Computed values

Q: What does r2SCAN ΔSCF give for the Ca–H complex (Ca_Ga–H_i) in β-gallium oxide in #12 (charge 0, on the Ga site with 6 O at 1.94 to 2.07 Å, atom: O with 1 H at 1.01 Å, 2 Ga at 1.90 to 2.07 Å and 1 Ca at 2.32 Å, 1.0 Å from the defect) (remark: such values missed their lab check)?
A: The oxygen 1s core-electron binding energy minus its value at the same site in the defect-free lattice is 1.64 eV, the O 1s BE shift referenced to the mean over O sites in the pristine host is 1.41 eV, the O 1s initial-state CLS vs. the equivalent site in defect-free bulk is 1.13 eV and the screening contribution to the O 1s binding-energy shift with respect to the corresponding site in the pristine crystal is 0.51 eV.